[r2SCAN meta-GGA] ScCuAuZn [P4/nmm]: average volume per atom = 16.2 A^3/atom
[r2SCAN+rVV10] BeZr6Cl12 [#148]: formation enthalpy = -1.96 eV/atom